Simulation summary

Compound & System & Functional & Energy relative to the unstrained cell [meV/atom] & Uniaxial stress, positive in tension [GPa] \\
\hline
aluminium nitride & -0.5% uniaxial strain along [0001] & PBEsol & 0.250 & -1.524 \\